Simulation summary

[PBEsol] ZrGaAl2 (space group I4/mmm): lowest optical phonon at the zone centre (negative if imaginary) = 79.22 cm⁻¹
[PBEsol] Ti2Pt2GeSn (space group #160): mean electron effective mass = 0.57 m_e
[r2SCAN] CaGeTe2 (space group #166), at 3 GPa: static dielectric constant = 46.2
[PBEsol] Ca2Mg3Pd2 (space group C2/m), +1% biaxial strain in the (001) plane (remark: without LO-TO splitting): highest zone-center phonon frequency = 277 cm-1